DFT results

crystal	symmetry	method	remark	result
MoAg2Cu	I4/mmm	MACE-MPA-0 (machine-learned potential)	without LO-TO splitting	highest optical phonon frequency at Γ 187 cm^-1
Ti₃InAl₂	P4/mmm	PET-OMAD-S (machine-learned potential)	-	lowest Γ-point phonon frequency excluding acoustic modes (imaginary reported as negative) 95.61 cm^-1
ZrAl2Ga	I4/mmm	r2SCAN+D3(BJ)-ATM	-	DOS near EF (about ±0.2 eV) 0.285 states/eV per atom; average Fermi velocity 7.296 10⁵ m/s
GaSeS	Pmna	DFT (r2SCAN)	-	volume per atom 24 A^3/atom